Simulation summary

SevenNet-0 (machine-learned potential) run on ordered Ba₀.₅Sr₂.₅OS₂ (Cm) finished: G_VRH = 26.78 GPa, Hill-averaged Young's modulus = 68.98 GPa, largest normal-mode wavenumber at the simulation cell's Brillouin-zone center = 302.9 cm⁻¹, mixing enthalpy with respect to P3̄m1 Ba₃OS₂ and P3̄m1 Sr₃OS₂ = 4.223 meV/atom, ν (Hill average) = 0.288, polycrystalline longitudinal sound velocity = 4.721 km/s
GGA-PBEsol run on BaCa₂Br₆ (P3̄1m) finished: G_VRH = 7.09 GPa, Hill-averaged Young's modulus = 19.14 GPa, elastic constant C11 = 33.28 GPa, elastic constant C12 = 19.61 GPa, elastic constant C13 = 17.19 GPa